Cu (copper) [Fm-3m], C-F pair (interstitial C and F on Cu's site), supercell: 108 sites, separation: 3.44 Å, shared host neighbors: none, Cu neighbors of C: 6 by r2SCAN meta-GGA -> relaxation volume difference ΔΩ_rel (pair minus sum of isolated defects) 0.0 Å³, maximum host-atom displacement 0.15 Å, q_Bader(C) -0.95 e, closest C-Cu contact 1.89 Å, q_Bader(F) -0.75 e, closest F-Cu contact 2.22 Å